Within LDA, KVSe2 [P63/mmc] is found to have an energy of formation of -0.9 eV/atom.
Within r2SCAN+D4, C₆H₆IN [P2₁/m, #11] (remark: doubtful: it includes the strain energy of another functional's geometry) is found to have an energy of formation of -0.1 eV/atom.